DFT results

formula & space group & case & functional & remark & result \\
\hline
lithium orthotantalate (Li$_{3}$TaO$_{4}$) & Pmn2$_{1}$, #31 & at 5 GPa & LDA & - & reciprocal of the direction-averaged inverse hole effective mass 2.093 m₀ \\
C$_{6}$H$_{6}$S$_{6}$ & P2$_{1}$/c, #14 & at 6 GPa & TASK & doubtful & reciprocal of the direction-averaged inverse hole effective mass 1.839 m₀ \\
Cd8SeTe7 & R3m & - & GGA-PBEsol & - & reciprocal of the direction-averaged inverse hole effective mass 0.137 m₀ \\
C$_{14}$H$_{8}$Se$_{2}$ & P2$_{1}$/c, #14 & +1% biaxial strain parallel to (100) & r2SCAN+D3(BJ) & - & reciprocal of the direction-averaged inverse hole effective mass 3.178 m₀ \\
Ag$_{4}$SeF$_{2}$ & I4/mmm, #139 & - & HLE17 & - & reciprocal of the direction-averaged inverse hole effective mass 1.181 m₀ \\
CdClI & P2$_{1}$/m, #11 & +3.6% strain applied along the [001] axis & LDA & doubtful & reciprocal of the direction-averaged inverse hole effective mass 0.681 m₀ \\
CFN & Imm2, #44 & - & LDA & doubtful & reciprocal of the direction-averaged inverse hole effective mass 2.986 m₀ \\
MgPb$_{2}$SeTe$_{2}$ & Immm, #71 & - & r²SCAN & - & reciprocal of the direction-averaged inverse hole effective mass 0.231 m₀ \\
C18H14O2Se2 & P-1 & -1.5% biaxial strain in the (001) plane & r2SCAN+D4 & - & reciprocal of the direction-averaged inverse hole effective mass 1.518 m₀; strain energy per atom 0.255 meV per atom; mean biaxial stress (tension positive) -0.284 GPa \\
MgBe$_{2}$Zn$_{2}$S$_{5}$ & R3m, #160 & - & r²SCAN & - & reciprocal of the direction-averaged inverse hole effective mass 0.565 m₀ \\
CuMn2InS4 & I-42m & - & LDA & - & reciprocal of the direction-averaged inverse hole effective mass 1.546 m₀; largest local magnetic moment (spin contribution) 4.488 Bohr magnetons \\
GaBN2 & P-4m2 & +2% uniaxial strain along [110], other dimensions held & r²SCAN & doubtful: the result may have an error that comes from the set-up or the analysis & reciprocal of the direction-averaged inverse hole effective mass 0.550 m₀ \\
orthorhombic tridymite (SiO2) & C2221 & - & GGA-PBEsol & doubtful & reciprocal of the direction-averaged inverse hole effective mass 2.374 m₀ \\
C$_{4}$H$_{6}$N$_{2}$S$_{4}$ & P$\bar{1}$, #2 & at 1 GPa & r2SCAN+D3(BJ)-ATM & doubtful & reciprocal of the direction-averaged inverse hole effective mass 4.026 m₀ \\
Li$_{2}$AuTaSe$_{2}$S$_{2}$ & Fmm2, #42 & same cell size and shape as Li$_{2}$AgTaSe$_{2}$S$_{2}$ & GGA-PBEsol & - & reciprocal of the direction-averaged inverse hole effective mass 0.975 m₀ \\
Cs$_{2}$SeS$_{2}$ & Cmc2$_{1}$, #36 & - & r²SCAN & - & reciprocal of the direction-averaged inverse hole effective mass 3.193 m₀ \\
ScInAlN$_{3}$ & P3m1, #156 & -2.4% strain applied along the [0001] axis & LAK & - & reciprocal of the direction-averaged inverse hole effective mass 0.640 m₀ \\
C$_{4}$H$_{12}$Si & Pnma, #62 & at 4 GPa & LDA & - & reciprocal of the direction-averaged inverse hole effective mass 1.404 m₀ \\
ordered PbS$_{0.5}$Se$_{0.5}$ & - & 2D form, biaxially strained in plane by -0.8% & r²SCAN & doubtful & reciprocal of the direction-averaged inverse hole effective mass 0.206 m₀ \\
C$_{12}$O$_{12}$Ru$_{4}$S$_{4}$ & I$\bar{4}$3m, #217 & at 1.5 GPa & r2SCAN+rVV10 & doubtful & reciprocal of the direction-averaged inverse hole effective mass 5.428 m₀ \\
Sb$_{4}$SSe$_{3}$Te$_{2}$ & R3m, #160 & -3% biaxial strain parallel to (0001) & r2SCAN+D3(BJ) & - & reciprocal of the direction-averaged inverse hole effective mass 0.707 m₀; strain energy per atom 15.83 meV per atom; mean biaxial stress (tension positive) -3.075 GPa \\
Rb$_{2}$MnBr$_{4}$ & Fmmm, #69 & - & r²SCAN & - & reciprocal of the direction-averaged inverse hole effective mass 1.718 m₀; largest local magnetic moment (spin contribution) 4.467 Bohr magnetons \\
C$_{10}$H$_{4}$N$_{4}$S$_{4}$ & P2$_{1}$/c, #14 & - & HSE06+D3 & doubtful & reciprocal of the direction-averaged inverse hole effective mass 1.279 m₀ \\
GeBiTe$_{3}$ & P$\bar{3}$1m, #162 & - & mTASK & - & reciprocal of the direction-averaged inverse hole effective mass 0.457 m₀ \\
Tl2CaPbBr6 & Fm-3m & - & vdW-DF-cx & - & reciprocal of the direction-averaged inverse hole effective mass 1.076 m₀ \\
C$_{10}$H$_{4}$F$_{2}$O$_{2}$Te & Pnma, #62 & - & LDA & - & reciprocal of the direction-averaged inverse hole effective mass 5.543 m₀ \\
KAgC$_{2}$N$_{2}$ & R$\bar{3}$m, #166 & -3% [1$\bar{1}$00] uniaxial strain, lateral dimensions fixed & AM05 & doubtful & reciprocal of the direction-averaged inverse hole effective mass 2.683 m₀ \\
MgAl$_{2}$Se$_{4}$ & Ima2, #46 & C2-ordered & LDA & - & reciprocal of the direction-averaged inverse hole effective mass 1.013 m₀ \\
RhTeBr & P3m1, #156 & - & vdW-DF & doubtful & reciprocal of the direction-averaged inverse hole effective mass 1.486 m₀ \\
layered lithium chromium oxide & - & +1.6% [0001] uniaxial strain, lateral dimensions fixed & GGA-PBEsol & not the ground state; doubtful & reciprocal of the direction-averaged inverse hole effective mass 3.700 m₀ \\
C$_{17}$H$_{15}$PO$_{4}$ & P1, #1 & - & r2SCAN+D3(BJ) & doubtful & reciprocal of the direction-averaged inverse hole effective mass 3.044 m₀ \\
Pb2Zn3Se5 & R3m & at 3 GPa & r²SCAN & - & reciprocal of the direction-averaged inverse hole effective mass 0.463 m₀ \\